Compound  Symmetry  System  Functional  Remark  Net spin moment of the cell [μB]  Largest spin moment on one atom [μB]
scheelite-type BaWO4  I4_1/a  Hf substitutional on W (HfW), on 1 of 4 sublattice sites  BEEF-vdW  -  2  0.531
InGa3Al2As6  P1  neutral As interstitial (As(i)), 24-site supercell  vdW-DF2  doubtful  0.001  0.000